Calculated properties

With SevenNet-0 (machine-learned potential), we obtain for Rb6Cs2TeSe3 (Fmm2) a shear modulus (Hill average) of 4.92 GPa, a Young's modulus (Hill average) of 13.06 GPa, a highest zone-centre vibration of the computed cell of 82.55 cm⁻¹, an energy of mixing from CsRb3Te2 and CsRb3Se2 in the P-4m2 structure of 5.590 meV/atom, a Poisson's ratio (Hill average) of 0.327 and a longitudinal speed of sound in a polycrystal of 2.427 km/s.

Calculations on Al4Sc3YGe4 (Cm) with PET-MAD-S 1.6 (machine-learned potential) yield a shear modulus (Hill average) of 54.47 GPa, a Young's modulus (Hill average) of 136.1 GPa, a highest zone-centre vibration of the computed cell of 356.4 cm⁻¹, an energy of mixing from ScAlGe and YAlGe in the Cmcm structure of 12.27 meV/atom, a Poisson's ratio (Hill average) of 0.249 and a longitudinal speed of sound in a polycrystal of 5.924 km/s.